We ran DFT (PBEsol) on the (101) face of hafnium titanium silicide (HfTi2Si2) [P4/mbm] (6.0 Å thick film) and found that its density of states within about 0.2 eV of the Fermi level is 0.885 states/eV per atom.
When the (101) face of SrRh2Sn2 intermetallic [I4/mmm] (8.2 Å thick film) is calculated with r2SCAN meta-GGA, the density of states within about 0.2 eV of the Fermi level is 0.468 states/eV per atom.
We ran MS-B86bl on the (010) surface of Pu [Fddd] (6.9 Å film) and found that its density of states within about 0.2 eV of the Fermi level is 3.054 states/eV per atom.
When a (11-20) surface slab of PdAgSn2 intermetallic (ca. 10 Å thick, outermost tin exchanged for bismuth) is calculated with BEEF-vdW, the density of states within about 0.2 eV of the Fermi level is 0.424 states/eV per atom.